DFT results

formula; space group; theory; formation energy [eV per atom]
PbFe2SnO6; P4/mmm; DFT (PBE); -1.1